## zinc-blende GaAs (space group F-43m), Si on Ga's site next to a vacancy of As, charge +1, spin 1/2, about Cs symmetry
PBEsol on HSE06 geometries results
remark: this charge is never the stable one
net spin on all the As atoms: 0.38 electrons
net spin on all the Ga atoms: 0.27 electrons
net spin on all the Si atoms: 0.35 electrons